tetragonal ZnFe2GeN4 in I-4 | r²SCAN | total magnetic moment per atom 0.00 μB per atom
TaMn6Pd in Amm2 | r²SCAN | density 8.62 g/cm3 | energy above the convex hull of competing phases 111 meV per atom | E_coh 3.99 eV per atom | DOS at the Fermi level 0.67 per eV per atom